First-principles data

crystal & space group & system & method & remark & result \\
\hline
tetragonal AsBBaIr$_2$ (100) surface & I4mm & d$_{slab}$ = 9.9 Å & r2SCAN & - & D(E) averaged from about 0.2 eV below to about 0.2 eV above E$_F$ 0.384 states/eV per atom \\
tetragonal Ni$_2$ScZr$_2$ (100) surface & P4/mbm & d$_{slab}$ = 14.5 Å & r²SCAN+rVV10 & - & D(E) averaged from about 0.2 eV below to about 0.2 eV above E$_F$ 0.898 states/eV per atom \\
Sc2RuNi & P4/mmm & (110) surface, 9.0 Å film & LDA & - & D(E) averaged from about 0.2 eV below to about 0.2 eV above E$_F$ 0.775 states/eV per atom \\
monoclinic H$_2$O$_5$V$_2$ (100) surface & C2/m & d$_{slab}$ = 17.9 Å & r2SCAN & - & D(E) averaged from about 0.2 eV below to about 0.2 eV above E$_F$ 0.334 states/eV per atom; spin polarisation near the Fermi level 100 %; max. atomic spin moment m$_s$ 1.056 μB \\
monoclinic Co$_2$Ni$_3$Pt$_2$ (100) surface & C2/m & d$_{slab}$ = 12.0 Å & PBEsol & - & D(E) averaged from about 0.2 eV below to about 0.2 eV above E$_F$ 1.197 states/eV per atom; spin polarisation near the Fermi level -72.93 %; max. atomic spin moment m$_s$ 1.974 μB \\
Ba3Ca & P-6m2 & - & r2SCAN & - & D(E) averaged from about 0.2 eV below to about 0.2 eV above E$_F$ 1.477 states/eV per atom; avg. Fermi velocity v$_F$ 2.088 10⁵ m/s \\
orthorhombic Ni$_3$P (001) surface & Cmcm & d$_{slab}$ = 6.6 Å & r2SCAN & - & D(E) averaged from about 0.2 eV below to about 0.2 eV above E$_F$ 0.682 states/eV per atom \\
Ca3Mg4Y2 & P-3m1 & (0001) surface, 10.2 Å film & HSE06 & doubtful & D(E) averaged from about 0.2 eV below to about 0.2 eV above E$_F$ 0.879 states/eV per atom \\
ZrPdAg & I4mm & - & rev-vdW-DF2 & - & D(E) averaged from about 0.2 eV below to about 0.2 eV above E$_F$ 0.493 states/eV per atom; avg. Fermi velocity v$_F$ 4.412 10⁵ m/s \\
tetragonal BaCoFeP$_2$ (100) surface & I-4m2 & d$_{slab}$ = 3.7 Å & HSE06 & - & D(E) averaged from about 0.2 eV below to about 0.2 eV above E$_F$ 0.135 states/eV per atom; spin polarisation near the Fermi level 91.55 %; max. atomic spin moment m$_s$ 2.938 μB \\
orthorhombic Al$_4$CuPdSc$_2$ (010) surface & Amm2 & d$_{slab}$ = 10.3 Å & PBEsol & - & D(E) averaged from about 0.2 eV below to about 0.2 eV above E$_F$ 0.502 states/eV per atom \\
Y3Au2Ge4 & C2/m & (010) surface, 8.7 Å film & TM & - & D(E) averaged from about 0.2 eV below to about 0.2 eV above E$_F$ 0.396 states/eV per atom \\